crystal  symmetry  method  remark  result
Y3FeIn5  P-62m  HISS  not the ground state  net magnetization 0.4 μB per atom
PtRhNiAl3  P4mm  r2SCAN+SOC  -  density of states within about 0.4 eV of the Fermi energy 0.380 states/eV per atom; relative energy vs. I4/mmm ordering 9.926 meV atom⁻¹
NaAlTe2  P-3m1  PBEsol  -  elastic modulus C13 17.37 GPa; elastic modulus C33 59.08 GPa; elastic modulus C44 17.21 GPa; Poisson's ratio (Voigt–Reuss–Hill average) 0.262; longitudinal wave speed cL in a polycrystal 3.731 km/s; transverse elastic wave velocity in the polycrystal 2.119 km/s
A15 Cr3Os  -  SCAN  doubtful: the average over energy may be far from the value at the Fermi level itself, and can even change the other way  density of states within about 0.2 eV of the Fermi energy 1.126 states/eV per atom